Computed values

With r2SCAN+rVV10, we obtain for TaBaFrS4 [#11] a mean atoms-in-molecules (AIM) basin volume for Fr of 43.4 Å3, a mean atoms-in-molecules (AIM) basin volume for Ba of 27.1 Å3, a mean atoms-in-molecules (AIM) basin volume for Ta of 14.3 Å3 and a mean atoms-in-molecules (AIM) basin volume for S of 35.3 Å3. With r2SCAN+U, we obtain for UK2I2Cl4 [#12] a mean atoms-in-molecules (AIM) basin volume for K of 23.3 Å3, a mean atoms-in-molecules (AIM) basin volume for U of 19.7 Å3, a mean atoms-in-molecules (AIM) basin volume for I of 55.2 Å3 and a mean atoms-in-molecules (AIM) basin volume for Cl of 35.6 Å3.